compound; method; elastic stiffness c33 [GPa]; elastic stiffness c44 [GPa]; elastic stiffness c66 [GPa]
crednerite MnCuO2; revPBE; 297; 29.2; 34.8